Relaxed structures from a DFT study of these cases:
- atomic O on the Si-terminated PtSi(011) surface; axes b < a < c, 1.3 O atoms/nm²
- subsurface interstitial O under the Si-terminated PtSi(011) surface; axes b < a < c, 1.3 O atoms/nm²
- inward diffusion of O at the Si-terminated PtSi(011) surface; axes b < a < c, 1.3 O atoms/nm²
- outward diffusion of O at the Si-terminated PtSi(011) surface; axes b < a < c, 1.3 O atoms/nm²
- the transition state for diffusion of O into the Si-terminated PtSi(011) surface; axes b < a < c, 1.3 O atoms/nm²

They can include metastable forms, forms that only their symmetry keeps from distorting, and reference structures, such as a clean host or a free molecule. Many lattices were held, and may come from another functional. Learned potentials proposed many of the starting structures, and made any amorphous part.

A slab (1 O, 32 Pt and 32 Si atoms), relaxed in rev-vdW-DF2 with the first 20 atoms held:
65
Lattice="8.9815 0 0 -1.863 8.7861 0 0 0 24.9" pbc="T T F"
Si 0.197 2.176 5.5
Si 5.962 3.749 5.5
Si 3.756 6.569 5.5
Si 0.54 8.143 5.5
Pt 2.426 1.629 6.359
Pt 6.959 1.682 6.359
Pt 5.985 6.022 6.359
Pt 1.537 6.075 6.359
Pt -0.69 4.241 6.709
Pt 3.758 4.189 6.709
Pt -1.664 8.582 6.709
Pt 2.869 8.634 6.709
Si 4.755 2.121 7.567
Si 1.539 3.695 7.567
Si -0.667 6.514 7.567
Si 5.098 8.088 7.567
Si 1.659 0.991 8.597
Si 7.425 2.565 8.597
Si 5.218 5.384 8.597
Si 2.002 6.958 8.597
Pt 3.865 0.464 9.512
Pt 8.39 0.516 9.503
Pt 2.974 4.916 9.516
Pt 7.426 4.856 9.517
Pt 5.195 3.048 9.797
Pt 0.727 3.072 9.799
Pt -0.23 7.438 9.798
Pt 4.284 7.474 9.81
Si 6.162 0.959 10.64
Si 2.975 2.558 10.623
Si 0.743 5.348 10.631
Si 6.532 6.947 10.627
Si -0.146 1.418 11.73
Si 6.625 4.223 11.735
Si 3.418 5.821 11.739
Si 1.212 8.632 11.738
Pt -0.143 3.698 12.62
Pt 4.407 3.762 12.631
Pt -1.014 8.147 12.617
Pt 3.421 8.096 12.662
Pt 2.149 1.925 12.795
Pt 6.631 1.871 12.84
Pt 1.203 6.27 12.813
Pt 5.721 6.303 12.804
Si 4.393 1.457 13.713
Si 2.117 4.171 13.728
Si -1.015 5.838 13.725
Si 5.691 8.548 13.734
Si 1.213 0.316 14.913
Si 7.958 3.121 14.918
Si 4.765 4.717 14.932
Si 2.564 7.527 14.961
Pt 5.68 2.574 15.646
Pt 1.256 2.659 15.608
Pt 0.284 6.964 15.616
Pt 4.845 7.057 15.626
Pt 3.458 0.835 15.782
Pt 7.955 0.812 15.824
Pt 2.509 5.213 15.823
Pt 7.023 5.213 15.814
Si 3.49 3.123 16.737
Si 5.749 0.343 16.843
Si 0.277 4.699 16.787
Si 7.066 7.52 16.754
O 5.399 0.121 18.343

A slab (1 O, 32 Pt and 32 Si atoms), relaxed in rev-vdW-DF2 with the first 20 atoms held:
65
Lattice="8.9815 0 0 -1.863 8.7861 0 0 0 24.9" pbc="T T F"
Si 0.197 2.176 5.5
Si 5.962 3.749 5.5
Si 3.756 6.569 5.5
Si 0.54 8.143 5.5
Pt 2.426 1.629 6.359
Pt 6.959 1.682 6.359
Pt 5.985 6.022 6.359
Pt 1.537 6.075 6.359
Pt -0.69 4.241 6.709
Pt 3.758 4.189 6.709
Pt -1.664 8.582 6.709
Pt 2.869 8.634 6.709
Si 4.755 2.121 7.567
Si 1.539 3.695 7.567
Si -0.667 6.514 7.567
Si 5.098 8.088 7.567
Si 1.659 0.991 8.597
Si 7.425 2.565 8.597
Si 5.218 5.384 8.597
Si 2.002 6.958 8.597
Pt 8.394 0.521 9.511
Pt 2.97 4.906 9.494
Pt 7.417 4.862 9.544
Pt 3.851 0.464 9.564
Pt -0.225 7.441 9.738
Pt 5.18 3.042 9.766
Pt 0.729 3.069 9.821
Pt 4.288 7.46 9.815
Si 6.163 0.96 10.611
Si 0.744 5.36 10.602
Si 2.966 2.555 10.671
Si 6.542 6.966 10.67
Si 6.617 4.24 11.747
Si 3.407 5.852 11.72
Si -0.142 1.406 11.768
Si 1.165 8.641 11.788
Pt 4.368 3.767 12.542
Pt -1.08 8.08 12.534
Pt 3.416 8.121 12.635
Pt -0.158 3.687 12.658
Pt 2.118 1.909 12.84
Pt 6.585 1.889 12.774
Pt 1.188 6.275 12.765
Pt 5.694 6.291 12.902
Si 4.358 1.482 13.727
Si 2.107 4.169 13.7
Si -1.016 5.858 13.739
Si 5.742 8.597 13.689
Si 4.761 4.793 14.828
Si 8.026 3.176 14.934
Si 2.54 7.635 14.912
Pt 5.694 2.687 15.544
Pt 0.265 7.058 15.476
Pt 7.9 0.89 15.74
Pt 2.531 5.284 15.743
Pt 4.789 7.108 15.711
Pt 1.276 2.72 15.778
Pt 3.498 0.943 15.916
Pt 7.024 5.227 15.872
Si 1.273 0.429 16.497
Si 5.715 0.409 16.749
Si 0.322 4.838 16.738
Si 3.608 3.307 16.83
Si 6.921 7.41 16.758
O -1.262 8.399 17.883

A slab (1 O, 32 Pt and 32 Si atoms), relaxed in rev-vdW-DF2 with the first 20 atoms held:
65
Lattice="8.9815 0 0 -1.863 8.7861 0 0 0 24.9" pbc="T T F"
Si 0.197 2.176 5.5
Si 5.962 3.749 5.5
Si 3.756 6.569 5.5
Si 0.54 8.143 5.5
Pt 2.426 1.629 6.359
Pt 6.959 1.682 6.359
Pt 5.985 6.022 6.359
Pt 1.537 6.075 6.359
Pt -0.69 4.241 6.709
Pt 3.758 4.189 6.709
Pt -1.664 8.582 6.709
Pt 2.869 8.634 6.709
Si 4.755 2.121 7.567
Si 1.539 3.695 7.567
Si -0.667 6.514 7.567
Si 5.098 8.088 7.567
Si 1.659 0.991 8.597
Si 7.425 2.565 8.597
Si 5.218 5.384 8.597
Si 2.002 6.958 8.597
Pt 3.86 0.47 9.478
Pt 7.418 4.846 9.519
Pt 2.971 4.915 9.53
Pt 8.39 0.537 9.562
Pt 4.317 7.461 9.709
Pt 5.179 3.04 9.825
Pt 0.744 3.066 9.805
Pt -0.245 7.452 9.816
Si 0.714 5.337 10.609
Si 6.176 0.979 10.664
Si 2.974 2.537 10.679
Si 6.522 6.948 10.66
Si 1.196 8.612 11.728
Si -0.187 1.429 11.795
Si 6.573 4.24 11.754
Si 3.348 5.806 11.763
Pt 3.551 8.099 12.266
Pt -0.201 3.675 12.634
Pt 4.332 3.787 12.668
Pt 1.088 6.256 12.747
Pt -1.042 8.219 12.727
Pt 2.202 1.901 12.897
Pt 6.555 1.91 12.925
Pt 5.723 6.318 12.857
Si 2.043 4.228 13.723
Si -1.034 5.907 13.794
Si 5.59 8.564 13.792
Si 4.332 1.539 14.065
O 2.559 8.613 14.146
Si 7.858 3.211 14.906
Si 1.177 0.452 15.044
Si 4.681 4.85 14.959
Pt 1.158 2.815 15.627
Si 2.449 7.781 15.636
Pt 5.604 2.715 15.749
Pt 6.937 5.317 15.841
Pt 2.419 5.368 15.785
Pt 0.165 7.094 15.817
Pt 4.778 7.145 15.796
Pt 7.851 0.928 15.86
Pt 3.264 1.112 16.313
Si 0.175 4.758 16.789
Si 6.953 7.628 16.858
Si 3.394 3.422 16.96
Si 5.697 0.58 17.091

A slab (1 O, 32 Pt and 32 Si atoms), relaxed in rev-vdW-DF2 with the first 20 atoms held:
65
Lattice="8.9815 0 0 -1.863 8.7861 0 0 0 24.9" pbc="T T F"
Si 0.197 2.176 5.5
Si 5.962 3.749 5.5
Si 3.756 6.569 5.5
Si 0.54 8.143 5.5
Pt 2.426 1.629 6.359
Pt 6.959 1.682 6.359
Pt 5.985 6.022 6.359
Pt 1.537 6.075 6.359
Pt -0.69 4.241 6.709
Pt 3.758 4.189 6.709
Pt -1.664 8.582 6.709
Pt 2.869 8.634 6.709
Si 4.755 2.121 7.567
Si 1.539 3.695 7.567
Si -0.667 6.514 7.567
Si 5.098 8.088 7.567
Si 1.659 0.991 8.597
Si 7.425 2.565 8.597
Si 5.218 5.384 8.597
Si 2.002 6.958 8.597
Pt 3.859 0.469 9.533
Pt 8.404 0.528 9.519
Pt 2.966 4.92 9.518
Pt 7.427 4.876 9.497
Pt 5.212 3.026 9.727
Pt 0.735 3.097 9.815
Pt -0.211 7.438 9.821
Pt 4.287 7.459 9.803
Si 2.977 2.558 10.649
Si 6.541 6.963 10.634
Si 6.153 0.943 10.65
Si 0.751 5.364 10.719
Si -0.151 1.453 11.736
Si 6.625 4.288 11.702
Si 3.376 5.814 11.77
Si 1.199 8.641 11.765
Pt 4.442 3.71 12.402
Pt -0.21 3.745 12.61
Pt 3.394 8.107 12.639
Pt -1.02 8.173 12.609
Pt 6.614 1.872 12.834
Pt 2.142 1.957 12.855
Pt 5.684 6.329 12.85
Pt 1.233 6.26 13.006
Si 4.406 1.522 13.761
Si -1.034 5.913 13.801
Si 5.668 8.592 13.75
Si 1.993 4.132 13.859
Si 4.982 4.879 14.747
Si 1.145 0.38 14.891
Si 7.856 3.187 14.939
O 3.303 4.488 14.896
Si 2.486 7.486 15.057
Pt 1.108 2.702 15.641
Pt 4.813 7.142 15.646
Pt 5.623 2.761 15.739
Pt 0.196 7.123 15.722
Pt 3.427 0.928 15.814
Pt 7.876 0.884 15.839
Pt 7.093 5.301 15.96
Si 3.186 3.638 16.535
Si 5.625 0.394 16.735
Si 0.503 4.787 16.705
Si 7.005 7.643 16.833
Pt 2.477 5.934 17.052

A slab (1 O, 32 Pt and 32 Si atoms), relaxed in rev-vdW-DF2 with the first 20 atoms held:
65
Lattice="8.9815 0 0 -1.863 8.7861 0 0 0 24.9" pbc="T T F"
Si 0.197 2.176 5.5
Si 5.962 3.749 5.5
Si 3.756 6.569 5.5
Si 0.54 8.143 5.5
Pt 2.426 1.629 6.359
Pt 6.959 1.682 6.359
Pt 5.985 6.022 6.359
Pt 1.537 6.075 6.359
Pt -0.69 4.241 6.709
Pt 3.758 4.189 6.709
Pt -1.664 8.582 6.709
Pt 2.869 8.634 6.709
Si 4.755 2.121 7.567
Si 1.539 3.695 7.567
Si -0.667 6.514 7.567
Si 5.098 8.088 7.567
Si 1.659 0.991 8.597
Si 7.425 2.565 8.597
Si 5.218 5.384 8.597
Si 2.002 6.958 8.597
Pt 3.884 0.465 9.498
Pt 8.378 0.523 9.473
Pt 2.984 4.925 9.526
Pt 7.414 4.856 9.583
Pt -0.225 7.438 9.739
Pt 0.716 3.083 9.809
Pt 5.208 3.054 9.787
Pt 4.296 7.468 9.845
Si 6.161 0.958 10.648
Si 2.999 2.609 10.567
Si 0.739 5.36 10.633
Si 6.508 6.903 10.676
Si -0.134 1.433 11.719
Si 1.119 8.632 11.709
Si 6.626 4.21 11.812
Si 3.397 5.847 11.775
Pt -1.247 7.972 12.407
Pt 2.255 2.012 12.659
Pt -0.135 3.685 12.741
Pt 4.392 3.798 12.714
Pt 3.347 8.111 12.74
Pt 6.6 1.858 12.816
Pt 1.16 6.291 12.804
Pt 5.657 6.228 12.954
Si 4.375 1.497 13.832
Si 2.066 4.161 13.841
Si -0.986 5.895 13.829
Si 5.627 8.552 13.783
O 1.312 0.544 13.938
Si 4.806 4.753 14.976
Si 2.554 7.581 15.035
Si 8.11 3.159 15.055
Si 1.311 0.409 15.579
Pt 5.784 2.643 15.649
Pt 4.849 7.083 15.717
Pt 0.351 6.972 15.82
Pt 7.942 0.857 15.908
Pt 2.572 5.247 15.885
Pt 7.055 5.259 15.899
Pt 3.585 0.928 16.055
Pt 1.334 2.751 16.12
Si 5.781 0.329 16.899
Si 3.665 3.248 16.914
Si 0.29 4.787 16.935
Si 7.014 7.505 16.926

A slab (1 O, 32 Pt and 32 Si atoms), relaxed in rev-vdW-DF2 with the first 20 atoms held:
65
Lattice="8.9815 0 0 -1.863 8.7861 0 0 0 24.9" pbc="T T F"
Si 0.197 2.176 5.5
Si 5.962 3.749 5.5
Si 3.756 6.569 5.5
Si 0.54 8.143 5.5
Pt 2.426 1.629 6.359
Pt 6.959 1.682 6.359
Pt 5.985 6.022 6.359
Pt 1.537 6.075 6.359
Pt -0.69 4.241 6.709
Pt 3.758 4.189 6.709
Pt -1.664 8.582 6.709
Pt 2.869 8.634 6.709
Si 4.755 2.121 7.567
Si 1.539 3.695 7.567
Si -0.667 6.514 7.567
Si 5.098 8.088 7.567
Si 1.659 0.991 8.597
Si 7.425 2.565 8.597
Si 5.218 5.384 8.597
Si 2.002 6.958 8.597
Pt 3.854 0.466 9.525
Pt 8.409 0.519 9.526
Pt 2.981 4.917 9.531
Pt 7.428 4.863 9.488
Pt 5.191 3.041 9.802
Pt 0.729 3.091 9.79
Pt -0.217 7.433 9.815
Pt 4.266 7.482 9.791
Si 6.166 0.955 10.636
Si 2.956 2.542 10.633
Si 6.532 6.962 10.559
Si 0.755 5.355 10.659
Si -0.116 1.411 11.746
Si 6.627 4.243 11.718
Si 3.453 5.837 11.757
Si 1.248 8.611 11.767
Pt -0.128 3.69 12.606
Pt 4.385 3.738 12.581
Pt 5.814 6.372 12.686
Pt 3.476 8.083 12.725
Pt -0.971 8.169 12.71
Pt 2.183 1.898 12.843
Pt 6.607 1.919 12.816
Pt 1.23 6.275 12.847
Si 5.711 8.635 13.69
Si 4.426 1.428 13.766
Si 2.09 4.164 13.775
Si -0.97 5.814 13.756
Si 7.999 3.039 14.887
Si 4.544 4.417 14.9
O 5.388 5.841 14.856
Si 1.222 0.324 14.982
Si 2.589 7.538 15.009
Pt 0.28 6.999 15.636
Pt 1.274 2.648 15.654
Pt 5.766 2.593 15.745
Pt 7.94 0.722 15.855
Pt 3.472 0.897 15.869
Pt 7.238 5.088 15.948
Pt 2.505 5.207 15.925
Pt 4.52 7.244 16.37
Si 7.089 7.475 16.816
Si 0.329 4.608 16.888
Si 5.606 0.488 17.016
Si 3.487 3.146 16.997

A slab (1 O, 32 Pt and 32 Si atoms), relaxed in rev-vdW-DF2 with the first 20 atoms held:
65
Lattice="8.9815 0 0 -1.863 8.7861 0 0 0 24.9" pbc="T T F"
Si 0.197 2.176 5.5
Si 5.962 3.749 5.5
Si 3.756 6.569 5.5
Si 0.54 8.143 5.5
Pt 2.426 1.629 6.359
Pt 6.959 1.682 6.359
Pt 5.985 6.022 6.359
Pt 1.537 6.075 6.359
Pt -0.69 4.241 6.709
Pt 3.758 4.189 6.709
Pt -1.664 8.582 6.709
Pt 2.869 8.634 6.709
Si 4.755 2.121 7.567
Si 1.539 3.695 7.567
Si -0.667 6.514 7.567
Si 5.098 8.088 7.567
Si 1.659 0.991 8.597
Si 7.425 2.565 8.597
Si 5.218 5.384 8.597
Si 2.002 6.958 8.597
Pt 3.867 0.475 9.469
Pt 8.406 0.51 9.539
Pt 7.406 4.867 9.521
Pt 2.987 4.93 9.598
Pt 4.295 7.465 9.717
Pt 0.705 3.1 9.761
Pt -0.221 7.421 9.841
Pt 5.209 3.048 9.85
Si 2.957 2.575 10.539
Si 6.188 0.947 10.646
Si 6.52 6.951 10.625
Si 0.749 5.354 10.729
Si 1.175 8.572 11.699
Si -0.168 1.42 11.753
Si 6.579 4.25 11.769
Si 3.387 5.763 11.846
Pt 3.495 8.116 12.427
Pt -0.152 3.754 12.581
Pt 2.098 1.968 12.661
Pt -1.028 8.178 12.703
Pt 4.406 3.744 12.835
Pt 5.699 6.333 12.774
Pt 6.671 1.907 12.924
Pt 1.215 6.32 12.973
Si 4.362 1.357 13.318
Si -1.062 5.85 13.745
Si 2.103 4.125 13.785
Si 5.646 8.564 13.82
O 3.967 0.615 14.795
Si 7.937 3.068 14.903
Si 1.044 0.298 15.002
Si 4.6 4.618 15.202
Si 2.378 7.666 15.171
Pt 4.693 7.011 15.497
Pt 1.319 2.577 15.608
Pt 6.991 5.185 15.822
Pt 2.372 5.307 15.781
Pt 0.091 7.034 15.795
Pt 7.813 0.811 15.997
Pt 5.723 2.704 15.986
Si 3.514 1.671 16.264
Si 0.269 4.584 16.711
Si 6.832 7.451 16.744
Si 5.826 0.758 17.356
Pt 1.979 8.409 17.421

A slab (1 O, 32 Pt and 32 Si atoms), relaxed in rev-vdW-DF2 with the first 20 atoms held:
65
Lattice="8.9815 0 0 -1.863 8.7861 0 0 0 24.9" pbc="T T F"
Si 0.197 2.176 5.5
Si 5.962 3.749 5.5
Si 3.756 6.569 5.5
Si 0.54 8.143 5.5
Pt 2.426 1.629 6.359
Pt 6.959 1.682 6.359
Pt 5.985 6.022 6.359
Pt 1.537 6.075 6.359
Pt -0.69 4.241 6.709
Pt 3.758 4.189 6.709
Pt -1.664 8.582 6.709
Pt 2.869 8.634 6.709
Si 4.755 2.121 7.567
Si 1.539 3.695 7.567
Si -0.667 6.514 7.567
Si 5.098 8.088 7.567
Si 1.659 0.991 8.597
Si 7.425 2.565 8.597
Si 5.218 5.384 8.597
Si 2.002 6.958 8.597
Pt 3.966 0.452 9.224
Pt 8.375 0.546 9.529
Pt 2.938 4.945 9.459
Pt 7.398 4.814 9.585
Pt -0.308 7.418 9.714
Pt 5.147 3.08 9.806
Pt 0.794 3.048 9.939
Pt 4.304 7.467 9.874
Si 6.127 0.978 10.605
Si 0.698 5.38 10.585
Si 6.52 6.959 10.723
Si 2.98 2.691 10.892
O 3.135 1.009 11.133
Si 3.351 5.961 11.735
Si -0.172 1.508 11.803
Si 6.57 4.268 11.81
Si 2.922 0.004 12.444
Pt 4.253 3.841 12.625
Pt 1.079 6.343 12.729
Pt -1.226 8.156 12.669
Pt 6.496 1.91 12.793
Pt -0.241 3.728 12.857
Pt 5.645 6.314 12.932
Pt 3.327 8.124 12.931
Pt 1.879 1.938 13.489
Si 2.049 4.32 13.783
Si -1.086 5.887 13.838
Si 5.589 8.658 13.83
Si 4.332 1.647 13.955
Si 4.647 4.807 14.999
Si 7.913 3.214 15.113
Si 2.421 7.612 15.155
Si 1.078 0.437 15.263
Pt 0.157 7.054 15.731
Pt 4.723 7.14 15.701
Pt 5.606 2.706 15.769
Pt 2.377 5.273 15.911
Pt 6.898 5.329 15.941
Pt 7.8 0.912 15.966
Pt 3.366 0.955 16.066
Pt 1.11 2.75 16.133
Si 5.6 0.392 16.943
Si 0.117 4.825 16.948
Si 3.408 3.263 16.984
Si 6.865 7.576 16.962

A slab (1 O, 32 Pt and 32 Si atoms), relaxed in rev-vdW-DF2 with the first 20 atoms held:
65
Lattice="8.9815 0 0 -1.863 8.7861 0 0 0 24.9" pbc="T T F"
Si 0.197 2.176 5.5
Si 5.962 3.749 5.5
Si 3.756 6.569 5.5
Si 0.54 8.143 5.5
Pt 2.426 1.629 6.359
Pt 6.959 1.682 6.359
Pt 5.985 6.022 6.359
Pt 1.537 6.075 6.359
Pt -0.69 4.241 6.709
Pt 3.758 4.189 6.709
Pt -1.664 8.582 6.709
Pt 2.869 8.634 6.709
Si 4.755 2.121 7.567
Si 1.539 3.695 7.567
Si -0.667 6.514 7.567
Si 5.098 8.088 7.567
Si 1.659 0.991 8.597
Si 7.425 2.565 8.597
Si 5.218 5.384 8.597
Si 2.002 6.958 8.597
Pt 7.496 4.845 9.335
Pt 3.85 0.525 9.521
Pt 8.408 0.56 9.615
Pt 2.979 4.945 9.585
Pt 0.74 3.111 9.808
Pt 5.211 3.067 9.848
Pt -0.182 7.473 9.838
Pt 4.245 7.525 9.784
Si 6.536 6.947 10.32
Si 6.139 0.962 10.73
Si 2.966 2.602 10.683
Si 0.716 5.367 10.7
O 6.303 5.941 11.632
Si 6.485 4.238 11.653
Si -0.175 1.504 11.822
Si 1.181 8.698 11.756
Si 3.368 5.874 11.86
Pt -0.329 3.811 12.65
Pt 4.296 3.764 12.694
Pt 3.342 8.161 12.706
Pt -0.996 8.296 12.758
Pt 2.117 2.016 12.862
Pt 1.108 6.309 12.899
Pt 6.58 1.907 12.953
Pt 5.306 6.272 13.584
Si 5.721 8.588 13.738
Si 4.336 1.492 13.825
Si 1.996 4.236 13.813
Si -1.158 6.051 13.854
Si 1.075 0.371 15.037
Si 7.801 3.204 14.965
Si 2.45 7.575 15.031
Si 4.58 4.736 15.228
Pt 1.092 2.721 15.657
Pt 5.572 2.622 15.763
Pt 0.162 7.045 15.756
Pt 7.789 0.841 15.853
Pt 3.307 0.919 15.898
Pt 6.878 5.313 15.936
Pt 2.341 5.254 15.953
Pt 4.593 7.127 16.101
Si 5.512 0.397 16.897
Si 3.276 3.155 16.948
Si 0.092 4.738 16.871
Si 6.925 7.601 16.935

A slab (1 O, 32 Pt and 32 Si atoms), relaxed in rev-vdW-DF2 with the first 20 atoms held:
65
Lattice="8.9815 0 0 -1.863 8.7861 0 0 0 24.9" pbc="T T F"
Si 0.197 2.176 5.5
Si 5.962 3.749 5.5
Si 3.756 6.569 5.5
Si 0.54 8.143 5.5
Pt 2.426 1.629 6.359
Pt 6.959 1.682 6.359
Pt 5.985 6.022 6.359
Pt 1.537 6.075 6.359
Pt -0.69 4.241 6.709
Pt 3.758 4.189 6.709
Pt -1.664 8.582 6.709
Pt 2.869 8.634 6.709
Si 4.755 2.121 7.567
Si 1.539 3.695 7.567
Si -0.667 6.514 7.567
Si 5.098 8.088 7.567
Si 1.659 0.991 8.597
Si 7.425 2.565 8.597
Si 5.218 5.384 8.597
Si 2.002 6.958 8.597
Pt 3.847 0.432 9.539
Pt 8.349 0.5 9.451
Pt 2.996 4.948 9.548
Pt 7.44 4.825 9.615
Pt 0.828 3.1 9.657
Pt 5.178 3.055 9.777
Pt -0.292 7.454 9.788
Pt 4.297 7.461 9.857
Si 6.101 0.966 10.621
Si 0.713 5.383 10.602
Si 3.015 2.548 10.697
Si 6.514 6.894 10.71
Si 8.558 1.118 11.739
O 0.481 2.49 11.795
Si 3.372 5.86 11.779
Si 1.132 8.602 11.764
Si 6.638 4.252 11.856
Pt 4.369 3.824 12.645
Pt -1.087 8.113 12.695
Pt 3.336 8.112 12.732
Pt 6.542 1.879 12.8
Pt 1.141 6.24 12.794
Pt 5.656 6.338 12.94
Pt 2.36 1.863 12.975
Pt -0.412 3.9 13.236
Si 2.102 4.227 13.816
Si 4.441 1.481 13.908
Si 5.566 8.58 13.863
Si -1.118 5.95 14.019
Si 1.122 0.383 14.961
Si 4.704 4.769 15.018
Si 2.459 7.577 14.999
Si 7.815 3.214 15.36
Pt 1.191 2.729 15.571
Pt 5.564 2.613 15.838
Pt 0.2 7.047 15.768
Pt 4.723 7.107 15.757
Pt 3.35 0.883 15.948
Pt 7.835 0.858 15.935
Pt 2.446 5.286 15.92
Pt 6.869 5.333 16.129
Si 5.571 0.288 16.925
Si 3.343 3.186 16.906
Si 0.249 4.8 16.948
Si 6.974 7.636 16.961

A slab (1 O, 32 Pt and 32 Si atoms), relaxed in rev-vdW-DF2 with the first 20 atoms held:
65
Lattice="8.9815 0 0 -1.863 8.7861 0 0 0 24.9" pbc="T T F"
Si 0.197 2.176 5.5
Si 5.962 3.749 5.5
Si 3.756 6.569 5.5
Si 0.54 8.143 5.5
Pt 2.426 1.629 6.359
Pt 6.959 1.682 6.359
Pt 5.985 6.022 6.359
Pt 1.537 6.075 6.359
Pt -0.69 4.241 6.709
Pt 3.758 4.189 6.709
Pt -1.664 8.582 6.709
Pt 2.869 8.634 6.709
Si 4.755 2.121 7.567
Si 1.539 3.695 7.567
Si -0.667 6.514 7.567
Si 5.098 8.088 7.567
Si 1.659 0.991 8.597
Si 7.425 2.565 8.597
Si 5.218 5.384 8.597
Si 2.002 6.958 8.597
Pt 3.847 0.461 9.504
Pt 8.395 0.524 9.467
Pt 2.977 4.893 9.481
Pt 7.422 4.853 9.51
Pt 5.207 3.03 9.805
Pt 0.738 3.082 9.85
Pt -0.238 7.399 9.82
Pt 4.272 7.473 9.777
Si 6.175 0.943 10.634
Si 2.987 2.54 10.671
Si 0.743 5.35 10.708
Si 6.517 6.987 10.706
Si -0.144 1.496 11.676
Si 6.619 4.194 11.733
Si 3.433 5.76 11.664
Si 1.201 8.593 11.711
Pt 4.371 3.615 12.643
Pt 3.41 8.125 12.595
Pt -1.051 8.358 12.554
Pt -0.101 3.71 12.688
Pt 5.462 6.12 12.74
Pt 6.656 1.871 12.797
Pt 2.236 1.874 12.907
Pt 1.412 6.207 12.919
O 7.41 6.503 13.519
Si 5.672 8.487 13.666
Si 4.469 1.372 13.776
Si 2.22 4.088 13.838
Si -0.53 5.52 14.27
Si 1.34 0.234 14.942
Si 2.668 7.452 14.946
Si 8.092 3.037 15.033
Si 4.899 4.673 14.957
Pt 5.81 2.504 15.611
Pt 1.386 2.56 15.723
Pt 4.938 6.978 15.678
Pt 8.042 0.708 15.795
Pt 3.579 0.758 15.886
Pt 2.643 5.141 15.919
Pt 0.46 6.929 15.888
Pt 7.086 5.083 16.139
Si 5.811 0.226 16.813
Si 3.636 3.061 16.809
Si 7.165 7.467 16.814
Si 0.434 4.565 16.996

A slab (1 O, 32 Pt and 32 Si atoms), relaxed in rev-vdW-DF2 with the first 20 atoms held:
65
Lattice="8.9815 0 0 -1.863 8.7861 0 0 0 24.9" pbc="T T F"
Si 0.197 2.176 5.5
Si 5.962 3.749 5.5
Si 3.756 6.569 5.5
Si 0.54 8.143 5.5
Pt 2.426 1.629 6.359
Pt 6.959 1.682 6.359
Pt 5.985 6.022 6.359
Pt 1.537 6.075 6.359
Pt -0.69 4.241 6.709
Pt 3.758 4.189 6.709
Pt -1.664 8.582 6.709
Pt 2.869 8.634 6.709
Si 4.755 2.121 7.567
Si 1.539 3.695 7.567
Si -0.667 6.514 7.567
Si 5.098 8.088 7.567
Si 1.659 0.991 8.597
Si 7.425 2.565 8.597
Si 5.218 5.384 8.597
Si 2.002 6.958 8.597
Pt 3.869 0.486 9.493
Pt 8.388 0.527 9.525
Pt 2.983 4.921 9.522
Pt 7.416 4.863 9.529
Pt -0.208 7.418 9.729
Pt 5.214 3.044 9.826
Pt 0.726 3.066 9.797
Pt 4.294 7.491 9.811
Si 2.982 2.571 10.63
Si 6.174 0.97 10.726
Si 0.731 5.334 10.653
Si 6.536 6.953 10.65
Si 3.412 5.844 11.737
Si 1.203 8.681 11.697
Si -0.185 1.422 11.774
Si 6.62 4.251 11.764
Pt -0.977 8.104 12.405
Pt -0.163 3.722 12.624
Pt 4.408 3.78 12.616
Pt 3.348 8.139 12.603
Pt 2.125 1.939 12.844
Pt 1.197 6.263 12.839
Pt 5.702 6.354 12.855
Pt 6.662 1.868 13.02
Si 4.387 1.518 13.8
Si 2.11 4.197 13.752
Si -1.016 5.914 13.761
Si 5.545 8.524 13.869
Si 1.42 0.479 14.738
O 8.724 0.084 14.903
Si 4.701 4.769 14.896
Si 2.429 7.575 14.936
Si 7.903 3.082 15.06
Pt 1.25 2.743 15.637
Pt 4.663 7.092 15.645
Pt 5.612 2.726 15.732
Pt 0.195 7.146 15.741
Pt 2.45 5.272 15.843
Pt 6.983 5.312 15.812
Pt 3.528 0.903 15.955
Si 6.744 8.024 16.539
Si 5.92 0.391 16.709
Si 0.198 4.779 16.735
Si 3.438 3.244 16.837
Pt 7.896 1.534 17.06

A slab (1 O, 32 Pt and 32 Si atoms), relaxed in rev-vdW-DF2 with the first 20 atoms held:
65
Lattice="8.9815 0 0 -1.863 8.7861 0 0 0 24.9" pbc="T T F"
Si 0.197 2.176 5.5
Si 5.962 3.749 5.5
Si 3.756 6.569 5.5
Si 0.54 8.143 5.5
Pt 2.426 1.629 6.359
Pt 6.959 1.682 6.359
Pt 5.985 6.022 6.359
Pt 1.537 6.075 6.359
Pt -0.69 4.241 6.709
Pt 3.758 4.189 6.709
Pt -1.664 8.582 6.709
Pt 2.869 8.634 6.709
Si 4.755 2.121 7.567
Si 1.539 3.695 7.567
Si -0.667 6.514 7.567
Si 5.098 8.088 7.567
Si 1.659 0.991 8.597
Si 7.425 2.565 8.597
Si 5.218 5.384 8.597
Si 2.002 6.958 8.597
Pt 8.382 0.521 9.476
Pt 2.971 4.925 9.505
Pt 3.863 0.463 9.559
Pt 7.412 4.857 9.554
Pt -0.212 7.42 9.726
Pt 5.189 3.048 9.776
Pt 0.736 3.091 9.826
Pt 4.295 7.458 9.817
Si 6.147 0.95 10.632
Si 2.972 2.562 10.673
Si 0.739 5.36 10.699
Si 6.52 6.923 10.668
Si -0.197 1.543 11.681
Si 3.399 5.868 11.743
Si 6.653 4.311 11.821
Si 1.194 8.627 11.774
Pt -1.144 8.243 12.291
Pt 4.343 3.785 12.544
Pt -0.102 3.698 12.662
Pt 3.425 8.114 12.69
Pt 6.569 1.938 12.772
Pt 2.161 1.869 12.944
Pt 1.192 6.296 12.913
Pt 5.767 6.328 12.954
Si 4.411 1.459 13.798
Si 2.117 4.197 13.793
Si 5.678 8.667 13.752
Si -0.949 6.322 13.981
Si 4.812 4.777 14.827
Si 1.331 0.642 14.916
Si 8.031 3.192 14.924
Si 2.454 7.53 15.039
O -0.698 7.705 15.044
Pt 5.735 2.627 15.59
Pt 4.854 7.166 15.646
Pt 8.083 0.927 15.844
Pt 7.028 5.202 15.838
Pt 1.286 2.886 15.908
Pt 2.691 5.262 15.88
Pt 3.522 0.891 15.976
Si 5.832 0.361 16.719
Si -1.426 7.424 16.692
Si 3.657 3.218 16.807
Si 0.273 4.952 16.754
Pt 0.983 7.117 17.123
